DFT (PBE) gives tetragonal Hf<sub>2</sub>LaNaO<sub>6</sub> in P4/mmm (at 3 GPa) a volume of 13.6 Å³ per atom.
DFT (PBE) gives monoclinic Ni<sub>2</sub>LiNaO<sub>4</sub> in C2/m (biaxial ε<sub>∥</sub> = +1%, (001) plane) a volume of 9.6 Å³ per atom.